Simulation summary

1. amorphous In-Zn oxide (In:Zn = 1:1), O atom (neighbours Zn at 1.92 Å (which has 4 O), Zn at 2.02 Å (4 O), In at 2.13 Å (6 O), Zn at 2.45 Å (5 O); 2.28 Å from the defect) at an O vacancy (charge 0; the missing O was bonded to 1 In and 3 Zn; nearest metals In at 1.5 Å, Zn at 1.7 Å, Zn at 2.4 Å, Zn at 2.4 Å and In at 3.4 Å): r²SCAN with a full core hole (remark: such values missed their lab check; a learned potential made the glass) O K-edge XANES onset shift (same atom, with defect minus without) 0.06 eV, O K-edge absorption centroid shift relative to the same atom without the defect -0.21 eV
2. the gas-phase dissociative electron attachment e⁻ + Ta(NtBu)(NEtMe)2 → Ta(NEtMe)2⁻ + NtBu: B2GP-PLYP-D3(BJ)//ωB97X-D3(BJ) (remark: not checked against measurements; a ground state's spin is unsure; spin-contaminated) thermochemical threshold at 0 K 6.25 eV
3. clean Ru(0001), tricarbonyl(2,3-dimethylbutadiene)ruthenium adsorbed, 1.01 nm² cell: transition-state theory on r²SCAN+rVV10 Arrhenius E_a for molecular desorption at 250 °C 4.13 eV, log10 of the attempt frequency for molecular desorption in s⁻¹ at 250 °C 20.8, log10 k_des (k_des in s⁻¹) for desorption of the intact molecule at 150 °C -28.4, log10 k_des (k_des in s⁻¹) for desorption of the intact molecule at 250 °C -19.0, log10 k_des (k_des in s⁻¹) for desorption of the intact molecule at 350 °C -12.6, log10 k_des (k_des in s⁻¹) for desorption of the intact molecule at 450 °C -8.0
4. non-crystalline In-Zn oxide of metal composition In:Zn = 1:5, Zn atom (neighbours O at 1.95, 1.98, 1.99 and 2.00 Å; nearest metal Zn at 2.77 Å; 3.06 Å from the defect) at interstitial H (charge 0; as H on metal; nearest metals Zn at 1.7 Å, Zn at 1.7 Å, Zn at 2.5 Å, Zn at 2.9 Å and Zn at 3.0 Å): HSE06 on r²SCAN geometries (remark: a learned potential made the glass; the structure isn't a minimum in HSE06; this form is never the stable one in HSE06) s-channel spin population in the atom's projector augmented-wave sphere -0.001 electrons, p-orbital spin population in the atom's PAW sphere -0.002 electrons, d component of the site-projected spin magnetisation (PAW sphere) 0.003 electrons
5. N on O's site in amorphous InGaZnO4, at an O site originally bonded to Ga at 1.89 Å, Zn at 1.95 Å, In at 2.12 Å: r²SCAN (remark: a learned potential made the glass; not checked against measurements, and a related check on crystals missed; one site in one model; includes a lasting rearrangement of the glass) (+/-) charge transition level above the VBM 0.57 eV
6. alpha-Al2O3, Zr_Al, charge 0, spin 1/2, about C1 symmetry, nucleus: Zr with 6 O at 1.99 to 2.19 Å, part of the defect and with the most spin: r²SCAN on HSE06 geometries (remark: hardly checked against measurements for such a metal; much of the isotropic part may be the PAW potential's error; the isotropic part is numerically unsure by about 3 MHz; the orbital term is left out, and may be large; the isotropic part lacks core polarization; in a test radical the isotropic part was over 25% off the all-electron value) isotropic hyperfine parameter a for zirconium-91 143 MHz
7. reactant complex of the gas-phase ligand exchange Ni(CH2CHCH2)Cp + AlCl3 → NiCpCl + Al(CH2CHCH2)Cl2, singlet: PBE0-D3(BJ)//ωB97X-D3(BJ) (remark: not checked against measurements; spin-contaminated) enthalpy at 298 K with respect to the infinitely separated reactants -66.8 kJ mol⁻¹
8. hydroxylated anatase TiO2(001), with 4.7 terminal OH per nm², N atom (in C4H12N, which has no bond to the surface; bonded to 3 H and C; donating 2 H bonds to O) of reacted BuNH2 (turned into C4H12N (with H from the slab, with no bond to the surface)), coverage 0.78 per nm²: PBEsol ΔSCF on r²SCAN+rVV10 geometries (remark: the real surface's full reconstruction is left out; other products may be lower) N 1s XPS binding energy referred to the vacuum level of the surface before adsorption and calibrated to a single measured peak 407.16 eV